Computed values

| compound | symmetry | system | method | remark | result |
|---|---|---|---|---|---|
| surface decomposition of SiHF<sub>2</sub>* to SiF<sub>2</sub>* + H* on the Si termination of TiSi<sub>2</sub>(111) in the C54 phase | - | - | RPBE//rev-vdW-DF2 | - | activation energy from the adsorbed reactant 0.19 eV |
| ruthenium | P6<sub>3</sub>/mmc | Ge substituting for Ru at an ⟨a⟩-type edge dislocation on the prismatic plane, slip vector 1/3⟨11-20⟩, slip plane (1-100), dislocation line parallel to [0001], linear defect density 1 per 8.5 Å | GGA-PBEsol | the same calculation in r2SCAN missed its lab check in other metals | defect–dislocation binding energy, positive for attraction 1.36 eV |